Simulation summary

With r2SCAN, we obtain for D019 Ti3Al an electron group velocity at the Fermi surface of 2.53 10⁵ m/s.